First-principles data

single Sb adatom on a free-standing pristine InSe monolayer, where it lands, in a periodic sheet of 64 atoms / HSE06+rVV10 on r2SCAN+rVV10 geometries / highest occupied level relative to vacuum on the atom side: -5.72 eV / lowest unoccupied eigenvalue aligned to the electrostatic vacuum potential on the atom's side: -4.12 eV
Ni single atom + V_Se(top) + V_Se(bottom), nearest pair, in free-standing 1T-PtSe2 monolayer, where it lands, in a periodic sheet of 46 atoms / r2SCAN+rVV10 / highest occupied level relative to vacuum on the atom side: -5.51 eV / lowest unoccupied eigenvalue aligned to the electrostatic vacuum potential on the atom's side: -4.74 eV
one Ni atom on free-standing monolayer 1H-MoS2 with O in place of both S atoms of one column, where it lands, in a periodic sheet of 81 atoms / HSE06+rVV10 on r2SCAN+rVV10 geometries / highest occupied level relative to vacuum on the atom side: -5.94 eV / lowest unoccupied eigenvalue aligned to the electrostatic vacuum potential on the atom's side: -4.19 eV
single Pb adatom on a free-standing pristine 1T-PtSe2 monolayer, where it lands, in a periodic sheet of 48 atoms / HSE06+rVV10 on r2SCAN+rVV10 geometries / highest occupied level relative to vacuum on the atom side: -4.74 eV / lowest unoccupied eigenvalue aligned to the electrostatic vacuum potential on the atom's side: -4.04 eV
Au adatom on free-standing 1T-phase PtSe2 monolayer with a single Pt monovacancy, where it lands from above, in a periodic sheet of 47 atoms / r2SCAN+rVV10 (remark: the spin state depends on the k-mesh) / highest occupied level relative to vacuum on the atom side: -5.19 eV / lowest unoccupied eigenvalue aligned to the electrostatic vacuum potential on the atom's side: -4.90 eV
Cr adatom on free-standing 1T-phase PtSe2 monolayer with a single Pt monovacancy, where it lands from above, in a periodic sheet of 47 atoms / r2SCAN+rVV10 / highest occupied level relative to vacuum on the atom side: -5.82 eV / lowest unoccupied eigenvalue aligned to the electrostatic vacuum potential on the atom's side: -5.71 eV
W adatom on a free-standing 1H-MoSe2 monolayer with a V_Se2 column vacancy (top and bottom Se of the same column missing), where it lands, in a periodic sheet of 79 atoms / HSE06+rVV10 on r2SCAN+rVV10 geometries / highest occupied level relative to vacuum on the atom side: -5.21 eV / lowest unoccupied eigenvalue aligned to the electrostatic vacuum potential on the atom's side: -4.10 eV
one Fe atom on free-standing monolayer 1H-MoSe2 with two neighbouring empty Se columns, where it lands, in a periodic sheet of 77 atoms / r2SCAN+rVV10 / highest occupied level relative to vacuum on the atom side: -5.25 eV / lowest unoccupied eigenvalue aligned to the electrostatic vacuum potential on the atom's side: -4.66 eV
one Y atom on freestanding single-layer h-BN with an isolated B monovacancy, where it lands, in a periodic sheet of 71 atoms / HSE06+rVV10 on r2SCAN+rVV10 geometries / highest occupied level relative to vacuum on the atom side: -5.42 eV / lowest unoccupied eigenvalue aligned to the electrostatic vacuum potential on the atom's side: -1.81 eV
Mn adatom on freestanding h-BN monolayer with a B vacancy, biaxially stretched by 2%, where it lands, in a periodic sheet of 71 atoms / HSE06+rVV10 on r2SCAN+rVV10 geometries / highest occupied level relative to vacuum on the atom side: -5.32 eV / lowest unoccupied eigenvalue aligned to the electrostatic vacuum potential on the atom's side: -3.37 eV
one Rh atom on free-standing monolayer 1H-MoS2 with a vacancy of one Mo and all its six S neighbours, where it lands, in a periodic sheet of 74 atoms / HSE06+rVV10 on r2SCAN+rVV10 geometries / highest occupied level relative to vacuum on the atom side: -6.07 eV / lowest unoccupied eigenvalue aligned to the electrostatic vacuum potential on the atom's side: -5.51 eV
lone Ru atom on a substrate-free pristine 1H-WS2 single layer, where it lands, in a periodic sheet of 81 atoms / HSE06+rVV10 on r2SCAN+rVV10 geometries / highest occupied level relative to vacuum on the atom side: -5.26 eV / lowest unoccupied eigenvalue aligned to the electrostatic vacuum potential on the atom's side: -3.90 eV
one Ta atom on free-standing monolayer h-BN with a V_B + 3 O complex (single B vacancy, 3 rim atoms replaced by O), where it lands, in a periodic sheet of 71 atoms / r2SCAN+rVV10 / highest occupied level relative to vacuum on the atom side: -3.52 eV / lowest unoccupied eigenvalue aligned to the electrostatic vacuum potential on the atom's side: -2.32 eV
one Ti atom on freestanding single-layer h-BN with an isolated B monovacancy, where it lands, in a periodic sheet of 71 atoms / HSE06+rVV10 on r2SCAN+rVV10 geometries / highest occupied level relative to vacuum on the atom side: -4.36 eV / lowest unoccupied eigenvalue aligned to the electrostatic vacuum potential on the atom's side: -1.62 eV
free-standing monolayer 1H-MoS2 with a vacancy of one Mo and all its six S neighbours, in a periodic sheet of 74 atoms / HSE06+rVV10 on r2SCAN+rVV10 geometries / vacuum-referenced HOMO energy: -6.04 eV / lowest unoccupied molecular orbital (LUMO) energy with respect to vacuum: -5.33 eV
one Ta atom on free-standing monolayer 1H-MoS2 with O in place of one S of the upper face, where it lands from above, in a periodic sheet of 81 atoms / r2SCAN+rVV10 / highest occupied level relative to vacuum on the atom side: -4.68 eV / lowest unoccupied eigenvalue aligned to the electrostatic vacuum potential on the atom's side: -4.34 eV
one Hf atom on free-standing monolayer h-BN with a four-atom hole (one N and its three neighbours), where it lands, in a periodic sheet of 68 atoms / HSE06+rVV10 on r2SCAN+rVV10 geometries / highest occupied level relative to vacuum on the atom side: -6.46 eV / lowest unoccupied eigenvalue aligned to the electrostatic vacuum potential on the atom's side: -5.25 eV
isolated nickel atom on a free-standing hexagonal BN monolayer with a divacancy, where it lands, in a periodic sheet of 70 atoms / HSE06+rVV10 on r2SCAN+rVV10 geometries / highest occupied level relative to vacuum on the atom side: -6.26 eV / lowest unoccupied eigenvalue aligned to the electrostatic vacuum potential on the atom's side: -3.47 eV
one Hf atom on free-standing pristine monolayer InSe, where it lands, in a periodic sheet of 64 atoms / r2SCAN+rVV10 / highest occupied level relative to vacuum on the atom side: -5.50 eV / lowest unoccupied eigenvalue aligned to the electrostatic vacuum potential on the atom's side: -4.20 eV
single Sc atom on freestanding monolayer 1H-WSe2 with a V_W defect, where it lands from above, in a periodic sheet of 80 atoms / HSE06+rVV10 on r2SCAN+rVV10 geometries / highest occupied level relative to vacuum on the atom side: -4.68 eV / lowest unoccupied eigenvalue aligned to the electrostatic vacuum potential on the atom's side: -3.82 eV
one In atom on free-standing monolayer 1T-HfS2 with two S vacancies, one in each face and as close as they can be, where it lands, in a periodic sheet of 46 atoms / HSE06+rVV10 on r2SCAN+rVV10 geometries (remark: the spin state depends on the k-mesh) / highest occupied level relative to vacuum on the atom side: -4.91 eV / lowest unoccupied eigenvalue aligned to the electrostatic vacuum potential on the atom's side: -4.61 eV
one In atom on free-standing monolayer h-BN with a V_B + 3 O complex (single B vacancy, 3 rim atoms replaced by O), where it lands, in a periodic sheet of 71 atoms / r2SCAN+rVV10 / highest occupied level relative to vacuum on the atom side: -2.72 eV / lowest unoccupied eigenvalue aligned to the electrostatic vacuum potential on the atom's side: -2.06 eV
Al adatom on freestanding pristine h-BN monolayer, biaxially stretched by 2%, where it lands, in a periodic sheet of 72 atoms / HSE06+rVV10 on r2SCAN+rVV10 geometries / highest occupied level relative to vacuum on the atom side: -3.37 eV / lowest unoccupied eigenvalue aligned to the electrostatic vacuum potential on the atom's side: -2.23 eV
single Bi atom on freestanding monolayer 1H-MoSe2 with a V_Mo defect, where it lands, in a periodic sheet of 80 atoms / HSE06+rVV10 on r2SCAN+rVV10 geometries / highest occupied level relative to vacuum on the atom side: -5.17 eV / lowest unoccupied eigenvalue aligned to the electrostatic vacuum potential on the atom's side: -4.33 eV
Mo (single atom) / free-standing 1L h-BN with tetravacancy (1 B + 3 adjacent atoms missing), where it lands, in a periodic sheet of 68 atoms / HSE06+rVV10 on r2SCAN+rVV10 geometries / highest occupied level relative to vacuum on the atom side: -4.42 eV / lowest unoccupied eigenvalue aligned to the electrostatic vacuum potential on the atom's side: -2.31 eV
single Ti adatom on a free-standing pristine 1T-HfS2 monolayer, where it lands, in a periodic sheet of 48 atoms / HSE06+rVV10 on r2SCAN+rVV10 geometries / highest occupied level relative to vacuum on the atom side: -4.81 eV / lowest unoccupied eigenvalue aligned to the electrostatic vacuum potential on the atom's side: -4.44 eV
Na adatom on free-standing 1T-phase PtSe2 monolayer with a single Pt monovacancy, where it lands from above, in a periodic sheet of 47 atoms / r2SCAN+rVV10 / highest occupied level relative to vacuum on the atom side: -4.66 eV / lowest unoccupied eigenvalue aligned to the electrostatic vacuum potential on the atom's side: -4.36 eV
one Sc atom on free-standing pristine monolayer GaS, where it lands, in a periodic sheet of 64 atoms / r2SCAN+rVV10 / highest occupied level relative to vacuum on the atom side: -3.66 eV / lowest unoccupied eigenvalue aligned to the electrostatic vacuum potential on the atom's side: -3.43 eV
single K atom on freestanding monolayer 1H-MoS2 with a V_Mo defect, where it lands, in a periodic sheet of 80 atoms / r2SCAN+rVV10 / highest occupied level relative to vacuum on the atom side: -4.72 eV / lowest unoccupied eigenvalue aligned to the electrostatic vacuum potential on the atom's side: -4.42 eV
one Au adatom on freestanding perfect 1H-MoS2 monolayer with the in-plane lattice expanded by 2% biaxially, where it lands, in a periodic sheet of 81 atoms / r2SCAN+rVV10 / highest occupied level relative to vacuum on the atom side: -5.26 eV / lowest unoccupied eigenvalue aligned to the electrostatic vacuum potential on the atom's side: -4.80 eV
Mg adatom on a free-standing 1H-MoSe2 monolayer with a V_Se2 column vacancy (top and bottom Se of the same column missing), where it lands, in a periodic sheet of 79 atoms / r2SCAN+rVV10 / highest occupied level relative to vacuum on the atom side: -4.75 eV / lowest unoccupied eigenvalue aligned to the electrostatic vacuum potential on the atom's side: -4.07 eV
single Ru atom on freestanding GaS monolayer with one S vacancy in the top S layer, where it lands from above, in a periodic sheet of 63 atoms / r2SCAN+rVV10 / highest occupied level relative to vacuum on the atom side: -5.94 eV / lowest unoccupied eigenvalue aligned to the electrostatic vacuum potential on the atom's side: -4.54 eV